{"formula": "L10 MnGa(110) slab", "sg": "P4/mmm", "case": "t_film = 3.8 Å", "xc": "DFT (PBE)", "electron work function [eV]": 4.4}
{"formula": "RuAl", "case": "slab model of the (110) surface, ~12 Å thick, outermost Al replaced by Ti", "xc": "DFT (LDA)", "electron work function [eV]": 5.0}
{"formula": "A7 Sb(0001) slab", "case": "t_film = 14.7 Å", "xc": "DFT (PBEsol)", "electron work function [eV]": 4.3, "expt.": "Sb (rhombohedral, R-3m): work function = 4.6 eV"}
{"formula": "Fe2P-type Pt2Ge(10-10) slab", "case": "t_film = 5.9 Å", "xc": "DFT (r2SCAN)", "electron work function [eV]": 5.1}
{"formula": "Ag2CuSb(100) slab", "sg": "Pmn21", "case": "t_film = 9.2 Å", "xc": "PBE+D4", "electron work function [eV]": 4.3}
{"formula": "Li5Mg(10-10) slab", "sg": "P-62m", "case": "t_film = 4.6 Å", "xc": "DFT (PBE)", "electron work function [eV]": 2.9}
{"formula": "Pd3B(001) slab", "sg": "Pnma", "case": "t_film = 7.2 Å", "xc": "DFT (PBEsol)", "electron work function [eV]": 5.0}
{"formula": "Nb4SeSTe6", "case": "atomically thin sheet", "xc": "DFT (PBE)", "remark": "doubtful", "electron work function [eV]": 5.1}
{"formula": "CaMg2", "case": "(10-10) film, about 11 Å thick, with Y for the outermost Ca", "xc": "DFT (PBEsol)", "electron work function [eV]": 3.4}
{"formula": "NbGe2(001) slab", "sg": "I4/mmm", "case": "t_film = 4.2 Å", "xc": "DFT (PBEsol)", "electron work function [eV]": 4.4}
{"formula": "LiLaBi2(100) slab", "sg": "P4/nmm", "case": "t_film = 9.1 Å", "xc": "PBEsol+D3(BJ)", "electron work function [eV]": 3.8}
{"formula": "ZrWC2", "sg": "P-6m2", "case": "(11-20) surface, 9.3 Å film", "xc": "DFT (PBE)", "electron work function [eV]": 3.8}